Compound & Symmetry & Method & Effective hole mass m_h* along the direction of smallest mass [m_0] & Maximum eigenvalue of the hole effective-mass tensor [m_0] & Energy separation between the VBM and the opposite-spin valence band edge [eV] & Separation ΔE between the top valence band and the next lower band at the hole band edge [eV] \\
\hline
In₂TeS₂ & Cmc2₁ & r²SCAN+rVV10 & 1.89 & 34.98 & 0.00 & 0.14 \\
ZnSiF6 & R-3 & r²SCAN+rVV10 & 4.22 & 5.13 & 0.00 & 0.14 \\
ScInS₃ & I4₁/amd & r²SCAN+rVV10 & 2.21 & 7.70 & 0.00 & 0.24 \\
MgCdZn₂Se₄ & I-4 & r²SCAN+rVV10 & 0.81 & 0.84 & 0.00 & 0.00 \\